{"compound": "C interstitial near the nitrided SiO2/4H-SiC interface on the polar faces", "system": "5.6 Å into the amorphous SiO2 from interface 2, the C face, (000-1), of 4H-SiC against nitrided SiO2, bonded to 2 O + 1 Si at charge +2, bonded to 1 O + 2 Si at charge -2", "method": "HSE06", "remark": "one site in one model; a metastable level; not converged with the cell's size; this method missed its lab check", "vertical level above valence band of 4H-SiC (charge +2 to +1) [eV]": 2.85, "relaxation energy after the vertical transition (charge +2 to +1) [eV]": 1.53, "mass-weighted displacement ΔQ between the charge states (+2/+1) [amu^½ Å]": 3.3}